Calculated properties

Within CHGNet 0.3.0 (machine-learned potential), FeBi6O12 (space group No. 148) is found to have a c44 of 23.88 GPa, a VRH Poisson's ratio of 0.184, a longitudinal wave speed cL in a polycrystal of 2.641 km/s, a transverse sound velocity vt of the polycrystalline aggregate of 1.644 km/s and a Debye temperature ΘD from the average sound velocity of 218.9 K.

FrAg2CuTe2 (space group No. 12) was studied in GAM (remark: doubtful: it relaxed to a cell whose proportions differ from the given one's by over 8%), where its lowest q = 0 optical phonon frequency ν_opt (minus sign if imaginary) equals 33.64 1/cm.

Within LAK, C4GeSi7 (space group No. 156) is found to have a density of electronic states g(E) within roughly 0.4 eV on either side of the Fermi level of 0.130 states/eV per atom.

Within HSE, Ag2TiWO6 (space group No. 146) is found to have a mass density of 6.891 g/cm^3, a nearest-neighbor distance averaged over all atoms of 1.964 Å, an a-axis length of 5.215 Å, a lattice parameter c of 16.68 Å and an average distance from the Ti site to its 6 nearest neighbors of 1.975 Å.